Simulation summary

Ba2ReH7 (Cm), -0.8% biaxial strain in the (001) plane by PBEsol → static dielectric constant ε_0 11.8
BrH4ILiNaO2 (Pm), pressurized to 8 GPa by PBEsol → static dielectric constant ε_0 6.2
In2Mg2O5 (R3m), uniaxial strain ∥ [0001]: -1.5% by r2SCAN → static dielectric constant ε_0 12.5
AlGaS2Se (Cm), biaxial ε_∥ = -0.5%, (100) plane by PBEsol → static dielectric constant ε_0 9.5
NaScTe2 (R3m) by PBEsol (remark: doubtful) → static dielectric constant ε_0 16.6
Ba2InO3Br (P4/nmm), -2% biaxial strain in the (001) plane by PBEsol → static dielectric constant ε_0 19.8
BeSe2Zn (P-4m2) by r2SCAN+D3(BJ) → static dielectric constant ε_0 8.5
HfO7Si2Sr (Cmcm) by PBEsol → static dielectric constant ε_0 10.1